Computed values

## a-Se0.64Si0.31Te0.05
r2SCAN+rVV10 results
remark: a learned potential made the glass; this method failed its lab check; its conductivities tend to be low
thermal conductivity (Allen-Feldman, 600 K): 0.156 W/m-K

## amorphous Ge6Te59Se35
r2SCAN+rVV10 results
remark: a learned potential made the glass; this method failed its lab check; its conductivities tend to be low
thermal conductivity (Allen-Feldman, 600 K): 0.135 W/m-K

## a-Te0.46Ge0.35Se0.19
r2SCAN+rVV10 results
remark: a learned potential made the glass; this method failed its lab check; its conductivities tend to be low
thermal conductivity (Allen-Feldman, 600 K): 0.136 W/m-K

## a-Hf0.7Al0.21Ti0.09O1.9
r2SCAN+rVV10 results
remark: a learned potential made the glass; this method failed its lab check; its conductivities tend to be low
thermal conductivity (Allen-Feldman, 100 K): 0.373 W/m-K
thermal conductivity (Allen-Feldman, 150 K): 0.531 W/m-K
thermal conductivity (Allen-Feldman, 200 K): 0.658 W/m-K
thermal conductivity (Allen-Feldman, 250 K): 0.753 W/m-K
thermal conductivity (Allen-Feldman, 400 K): 0.912 W/m-K
thermal conductivity (Allen-Feldman, 500 K): 0.963 W/m-K

## amorphous hafnium aluminum strontium oxynitride (Hf0.53Al0.34Sr0.13O0.746N0.636)
r2SCAN+rVV10 results
remark: a learned potential made the glass; this method failed its lab check; its conductivities tend to be low
thermal conductivity (Allen-Feldman, 100 K): 0.337 W/m-K
thermal conductivity (Allen-Feldman, 150 K): 0.460 W/m-K
thermal conductivity (Allen-Feldman, 200 K): 0.557 W/m-K
thermal conductivity (Allen-Feldman, 250 K): 0.631 W/m-K
thermal conductivity (Allen-Feldman, 400 K): 0.759 W/m-K
thermal conductivity (Allen-Feldman, 500 K): 0.801 W/m-K

## a-Ga0.41In0.31Ge0.15Sn0.13O1.64
r2SCAN+rVV10 results
remark: a learned potential made the glass; this method failed its lab check; its conductivities tend to be low
thermal conductivity (Allen-Feldman, 600 K): 0.904 W/m-K

## a-Te0.5Sb0.32Se0.18
r2SCAN+rVV10 results
remark: a learned potential made the glass; this method failed its lab check; its conductivities tend to be low
thermal conductivity (Allen-Feldman, 600 K): 0.161 W/m-K

## a-Al0.65La0.35Ox
r2SCAN+rVV10 results
remark: a learned potential made the glass; this method failed its lab check; its conductivities tend to be low
thermal conductivity (Allen-Feldman, 600 K): 1.09 W/m-K

## a-Ta0.5La0.31Hf0.19O2.1
r2SCAN+rVV10 results
remark: a learned potential made the glass; this method failed its lab check; its conductivities tend to be low
thermal conductivity (Allen-Feldman, 100 K): 0.367 W/m-K
thermal conductivity (Allen-Feldman, 150 K): 0.487 W/m-K
thermal conductivity (Allen-Feldman, 200 K): 0.575 W/m-K
thermal conductivity (Allen-Feldman, 250 K): 0.640 W/m-K
thermal conductivity (Allen-Feldman, 400 K): 0.747 W/m-K
thermal conductivity (Allen-Feldman, 500 K): 0.781 W/m-K

## a-Zr0.41Si0.33Hf0.26Ox
r2SCAN+rVV10 results
remark: a learned potential made the glass; this method failed its lab check; its conductivities tend to be low
thermal conductivity (Allen-Feldman, 600 K): 0.893 W/m-K

## amorphous Hf60Al20Zr20 oxide
r2SCAN+rVV10 results
remark: a learned potential made the glass; this method failed its lab check; its conductivities tend to be low
thermal conductivity (Allen-Feldman, 600 K): 1.08 W/m-K

## a-Ti0.48Ta0.25Ge0.2Nb0.07O2.16
r2SCAN+rVV10 results
remark: a learned potential made the glass; this method failed its lab check; its conductivities tend to be low
thermal conductivity (Allen-Feldman, 600 K): 0.997 W/m-K